Calculated properties

Within r²SCAN+D3(BJ), AgGaSnO4 (I-4) (on the lattice of AgScSnO4) is found to have a lowest zone-centre optic mode frequency (negative when imaginary) of 44.65 cm⁻¹.
Mg2GeSiSb4 (I-4) was studied in PET-OMat-S (machine-learned potential), where its lowest zone-centre optic mode frequency (negative when imaginary) equals 41.80 cm⁻¹.
Within HSE06, In$_4$AlPAs$_4$ (Imm2) (+1% [100] uniaxial strain) is found to have a lowest zone-centre optic mode frequency (negative when imaginary) of 48.65 cm⁻¹.
Sr2IrGe (R3m) was studied in PBEsol, where its lowest zone-centre optic mode frequency (negative when imaginary) equals 76.44 cm⁻¹, its phonon contribution to the basal-plane electrical resistivity at 300 K equals 25.16 micro-ohm cm, its phonon-limited electrical resistivity ρ$_c$ at 300 K equals 95.63 micro-ohm cm, its electron-phonon coupling parameter equals 0.453 and its mean free path of electrons at 300 K equals 5.688 nm.
Within PBEsol, Li$_3$SbSe$_2$Te$_2$ (Cmm2) is found to have a lowest zone-centre optic mode frequency (negative when imaginary) of 37.55 cm⁻¹.
Within PBEsol, mercury(II) selenide (Pmmn) is found to have a lowest zone-centre optic mode frequency (negative when imaginary) of 16.71 cm⁻¹.
Within BEEF-vdW, BaCaBiF (P4/nmm) is found to have a lowest zone-centre optic mode frequency (negative when imaginary) of 36.53 cm⁻¹.
Within r2SCAN, CdPb$_3$Sn$_2$Se$_6$ (Pm) (pressurized to 3 GPa) is found to have a lowest zone-centre optic mode frequency (negative when imaginary) of 29.61 cm⁻¹.
L12 Ni$_3$Ge was studied in HSE12s, where its lowest zone-centre optic mode frequency (negative when imaginary) equals 156.0 cm⁻¹.
Within PET-OMat-S (machine-learned potential), RuCoAl (Cmcm) (+0.8% (001) biaxial strain) is found to have a lowest zone-centre optic mode frequency (negative when imaginary) of 24.88 cm⁻¹.
Within MACE-MPA-0 (machine-learned potential), TiZnB (P$\bar{3}$m1) is found to have a lowest zone-centre optic mode frequency (negative when imaginary) of 90.17 cm⁻¹.
Ga2Al2As3Sb (C2) was studied in HISS, where its lowest zone-centre optic mode frequency (negative when imaginary) equals 88.16 cm⁻¹.
La$_2$Rh$_3$Ge (R$\bar{3}$m) (-3% (0001) biaxial strain) was studied in r2SCAN, where its lowest zone-centre optic mode frequency (negative when imaginary) equals 66.21 cm⁻¹.
Within SevenNet-l3i5 (machine-learned potential), SrCaAuGa (R3m) is found to have a lowest zone-centre optic mode frequency (negative when imaginary) of 64.28 cm⁻¹.
CdI2-type SiS2 (P-3m1) was studied in r²SCAN+D3(BJ), where its lowest zone-centre optic mode frequency (negative when imaginary) equals 241.4 cm⁻¹, its mean phonon thermal conductivity κ$_{ph}$ at a temperature of 300 K equals 25.42 W/mK, its lattice thermal conductivity perpendicular to the c axis at 300 K equals 36.70 W/mK, its κ$_L$ along the c axis at 300 K equals 2.848 W/mK and its direction-averaged lattice contribution to the thermal conductivity at 300 K with every element isotopically pure equals 25.78 W/mK.
Within PBEsol, MgCd$_2$S$_3$ (P3m1) (+2.4% (0001) biaxial strain) is found to have a lowest zone-centre optic mode frequency (negative when imaginary) of 41.95 cm⁻¹, a mean phonon thermal conductivity κ$_{ph}$ at a temperature of 300 K of 10.61 W/mK, a lattice thermal conductivity perpendicular to the c axis at 300 K of 12.00 W/mK, a κ$_L$ along the c axis at 300 K of 7.837 W/mK and a direction-averaged lattice contribution to the thermal conductivity at 300 K with every element isotopically pure of 10.96 W/mK.
Within CHGNet 0.3.0 (machine-learned potential), aluminium tetraoxycarbide (Cmc2$_1$) (+2.25% [001] uniaxial strain, lateral dimensions fixed) is found to have a lowest zone-centre optic mode frequency (negative when imaginary) of 111.0 cm⁻¹.
Within HSE06, AgHg$_2$GaS$_4$ (I$\bar{4}$2m) (+1% (001) biaxial strain) is found to have a lowest zone-centre optic mode frequency (negative when imaginary) of 29.62 cm⁻¹.
ZrHf$_2$O$_6$ (Cm) was studied in PBEsol, where its lowest zone-centre optic mode frequency (negative when imaginary) equals -103.0 cm⁻¹, its one-third of the trace of the high-frequency dielectric tensor equals 4.753 and its static refractive index n(0) averaged over directions equals 2.180.
Within r2SCAN, Cs$_2$PdF$_3$Cl (Amm2) is found to have a lowest zone-centre optic mode frequency (negative when imaginary) of 54.37 cm⁻¹, a one-third of the trace of the high-frequency dielectric tensor of 2.456 and a static refractive index n(0) averaged over directions of 1.567.
ScRuNiGa (F$\bar{4}$3m) was studied in PBEsol, where its lowest zone-centre optic mode frequency (negative when imaginary) equals 186.0 cm⁻¹.
Within PBEsol, CaZnGe (P4/nmm) is found to have a lowest zone-centre optic mode frequency (negative when imaginary) of 86.63 cm⁻¹, a phonon contribution to the basal-plane electrical resistivity at 300 K of 38.99 micro-ohm cm, a phonon-limited electrical resistivity ρ$_c$ at 300 K of 157.7 micro-ohm cm, an electron-phonon coupling parameter of 0.284 and a mean free path of electrons at 300 K of 7.941 nm.
Ga$_5$P$_2$As$_3$ (I$\bar{4}$m2) was studied in r2SCAN (remark: doubtful), where its lowest zone-centre optic mode frequency (negative when imaginary) equals 67.07 cm⁻¹.
Within PBEsol, Sr$_3$CdIn$_2$ (P4/mmm) is found to have a lowest zone-centre optic mode frequency (negative when imaginary) of 57.85 cm⁻¹.
monoclinic Cu$_2$SiS$_3$ (+1.8% shear, axes [010] and [100]) was studied in PBEsol, where its lowest zone-centre optic mode frequency (negative when imaginary) equals 68.83 cm⁻¹.
Sn$_2$GeSi$_5$ (P3m1) (+1.6% (0001) biaxial strain) was studied in HSE06, where its lowest zone-centre optic mode frequency (negative when imaginary) equals 50.74 cm⁻¹.
calcium metagermanate perovskite (Pnma) (-0.5% [001] uniaxial strain) was studied in r2SCAN, where its lowest zone-centre optic mode frequency (negative when imaginary) equals 151.0 cm⁻¹, its one-third of the trace of the high-frequency dielectric tensor equals 4.069 and its static refractive index n(0) averaged over directions equals 2.017.
LaTeCl (P4/nmm) was studied in PBEsol, where its lowest zone-centre optic mode frequency (negative when imaginary) equals 60.94 cm⁻¹, its mean phonon thermal conductivity κ$_{ph}$ at a temperature of 300 K equals 4.012 W/mK, its lattice thermal conductivity perpendicular to the c axis at 300 K equals 4.368 W/mK, its κ$_L$ along the c axis at 300 K equals 3.299 W/mK and its direction-averaged lattice contribution to the thermal conductivity at 300 K with every element isotopically pure equals 4.088 W/mK.
Within PBEsol, molybdenum diphosphide (C2/m) is found to have a lowest zone-centre optic mode frequency (negative when imaginary) of 185.9 cm⁻¹.
Within PBEsol, Ba$_2$FeSbO$_6$ (Fm$\bar{3}$m) (remark: not the ground state) is found to have a lowest zone-centre optic mode frequency (negative when imaginary) of 121.2 cm⁻¹.
Ga$_3$Al$_2$BAs$_6$ (P3m1) (+1.6% (0001) biaxial strain) was studied in GFN1-xTB (tight binding), where its lowest zone-centre optic mode frequency (negative when imaginary) equals 33.16 cm⁻¹.
Within PET-OMat-S (machine-learned potential), In$_2$Al$_2$P$_3$As (R3m) is found to have a lowest zone-centre optic mode frequency (negative when imaginary) of 39.82 cm⁻¹.